DD-PBE0 on HSE06 geometries gives N replacing O complexed with Ga replacing Hf in ordered Hf0.5Zr0.5O2 (Pc, No. 7) (polar orthorhombic phase, Hf and Zr in alternate (001) planes, charge -1, spin 1/2, on the O site with 2 Hf and 1 Zr at a mean 2.11 Å, about C1 symmetry, nucleus: Zr with 6 O at 2.02 to 2.31 Å and 1 N at 2.25 Å, 2.25 Å from the atom with the most spin) (remark: this charge is never the stable one; the isotropic part is numerically unsure by about 3 MHz; the isotropic part lacks core polarization) an isotropic hyperfine parameter a for zirconium-91 of 9.36 MHz.
HSE predicts that Pt replacing Zr in baddeleyite (ZrO2) (charge +2, spin 1, about C1 symmetry, nucleus: Zr with 7 O at 2.06 to 2.26 Å, 4.33 Å from the atom with the most spin) (remark: hardly checked against measurements for such a metal; a lower, rearranged state exists; the isotropic part is numerically unsure by about 3 MHz; the isotropic part lacks core polarization) has an isotropic hyperfine parameter a for zirconium-91 of -5.49 MHz.